Computed values

Crystal & Case & Theory & Pull-back force on N at 76.19 fs [eV/Å] \\
\hline
clean Cu(111) + 18.2 N/nm² & recoil ejection of N from the surface, outermost N atom with 4 N-Cu bonds to the surface, 6.513 eV recoil along the outward surface normal, 0.66 nm² cell, 0 K, single trajectory & r2SCAN molecular dynamics & 0.06 \\